## tetragonal Cu₄MnTe₄ (I4̄2m, No. 121), (001) surface plane, 11.8 Å film
DFT-HSE06 results
magnetization M: 0.36 Bohr magnetons per atom